Computed values

According to r²SCAN+rVV10, BuPO3H2 adsorbed on α-cristobalite SiO2(101) with 2.4 OSiMe3 and 2.4 OH per nm² (coverage 0.61 per nm², intact) (remark: distant slab atoms move, so it may depend on the cell's size; one of several forms of this termination) has a length of the shortest O-H···O H-bond, measured from the surface H atom to the acceptor of 1.60 Å, a largest change in P-O bond length on adsorption of -0.028 Å and a largest change in O-H bond length on adsorption of 0.023 Å.
At the r²SCAN+rVV10 level, Sn(NMe2)4 adsorbed on β-Si3N4(0001) with 6.0 OH and 6.0 NH per nm² (coverage 0.67 per nm², intact) (remark: the surface is metastable, as it has a lower form) shows a shortest H···N hydrogen-bond distance (surface O-H donor) of 1.62 Å, a largest change in Sn-N bond length on adsorption of 0.053 Å and a largest change in C-N bond length on adsorption of 0.022 Å.
According to r²SCAN+rVV10, Ni(acac)2 precursor on hydroxylated α-Al<sub>2</sub>O<sub>3</sub>(0001) (bridging OH density 15.3 per nm²) (molecular adsorbate, areal density 0.73 nm⁻²) has a length of the shortest O-H···O H-bond, measured from the surface H atom to the acceptor of 2.01 Å and a largest change in Ni-O bond length on adsorption of 0.013 Å.
At the r²SCAN+rVV10 level, SiH2(NHtBu)2 adsorbed on Si(100)-(2×1), with one OH and one H on each dimer, and every OH on the same side of the row (molecular adsorbate, areal density 0.42 nm⁻²) shows a shortest H···N hydrogen-bond distance (surface O-H donor) of 1.77 Å, a largest change in Si-N bond length on adsorption of 0.028 Å and a largest change in C-N bond length on adsorption of 0.024 Å.